Calculated properties

formula & functional & density of states within about 0.4 eV of the Fermi energy [states/eV per atom] \\
\hline
L12 ScAl$_{3}$ & rVV10 & 0.334 \\